Simulation summary

Calculations on CdSnGeZnO4 [Pm, No. 6] (+1.5% shear strain between [010] and [001]) with optB86b-vdW yield an energy relative to the unstrained cell of 0.273 meV/atom and a shear stress of 0.387 GPa. Calculations on PdTiGe [F-43m, No. 216] (-1.5% biaxial strain in the (110) plane) with DFT (PBEsol) yield an energy relative to the unstrained cell of 6.331 meV/atom and a mean in-plane stress, positive in tension of -4.071 GPa. Calculations on HgCd3STe3 [P3m1, No. 156] (-0.5% uniaxial strain along [11-20]) with DFT-LDA yield an energy relative to the unstrained cell of 0.071 meV/atom and a uniaxial stress, positive in tension of -0.155 GPa. Calculations on Cu2ZnSnSe4 [I-42m] (-2% biaxial strain in the (110) plane) with PET-OMAD-S (machine-learned potential) yield an energy relative to the unstrained cell of 6.099 meV/atom and a mean in-plane stress, positive in tension of -2.214 GPa. With DFT (r2SCAN), we obtain for BeO [F-43m] (-1% biaxial strain in the (110) plane) an energy relative to the unstrained cell of 2.560 meV/atom and a mean in-plane stress, positive in tension of -5.517 GPa. Calculations on monoclinic Ga2O3 (+3% biaxial strain in the (010) plane) with GFN1-xTB (tight binding) yield an energy relative to the unstrained cell of 14.34 meV/atom and a mean in-plane stress, positive in tension of 6.507 GPa. Calculations on argutite (GeO2) (+5.4% shear strain between [001] and [100]) with AM05 yield an energy relative to the unstrained cell of 11.53 meV/atom and a shear stress of 6.932 GPa. Calculations on BeCd3S2Se2 [R3m] (+1% biaxial strain in the (10-10) plane, other dimensions held) with r²SCAN+rVV10 yield an energy relative to the unstrained cell of 2.158 meV/atom and a mean in-plane stress, positive in tension of 1.422 GPa. With MACE-MPA-0 (machine-learned potential), we obtain for YLa2O3 [P-3m1, No. 164] (+2.4% biaxial strain in the (0001) plane, other dimensions held) an energy relative to the unstrained cell of 17.63 meV/atom and a mean in-plane stress, positive in tension of 6.902 GPa. Calculations on Ni5Co [P4/mmm, No. 123] (+1.6% uniaxial strain along [110], other dimensions held) with MEAM (force field) yield an energy relative to the unstrained cell of 2.330 meV/atom and a uniaxial stress, positive in tension of 4.204 GPa. Calculations on GaTi2N [R-3m, No. 166] (+1.5% shear strain between [1-100] and [0001]) with PET-OMat-S (machine-learned potential) yield an energy relative to the unstrained cell of 0.827 meV/atom and a shear stress of 1.321 GPa. Calculations on ordered Sn0.25Si0.75 [P-3m1, No. 164] (+4.5% uniaxial strain along [0001], other dimensions held) with MS0 yield an energy relative to the unstrained cell of 24.68 meV/atom and a uniaxial stress, positive in tension of 7.604 GPa. Calculations on Sb3AlNAs3 [Cm, No. 8] (-1.5% biaxial strain in the (001) plane) with DFT (r2SCAN) (remark: doubtful: it relaxed to a cell whose proportions differ from the given one's by over 8%) yield an energy relative to the unstrained cell of 2.596 meV/atom and a mean in-plane stress, positive in tension of -1.074 GPa. Calculations on wurtzite MgTe [P63mc] (-1.5% biaxial strain in the (0001) plane) with LAK yield an energy relative to the unstrained cell of 3.521 meV/atom and a mean in-plane stress, positive in tension of -1.099 GPa. With rVV10, we obtain for YK2O6I [Fm-3m, No. 225] (+3% biaxial strain in the (001) plane) an energy relative to the unstrained cell of 20.55 meV/atom and a mean in-plane stress, positive in tension of 7.033 GPa. Calculations on Sn2ZrS3Se3 [P3m1, No. 156] (+1.5% uniaxial strain along [11-20]) with PET-MAD-S 1.6+D3(BJ) (machine-learned potential) yield an energy relative to the unstrained cell of 1.581 meV/atom and a uniaxial stress, positive in tension of 1.477 GPa.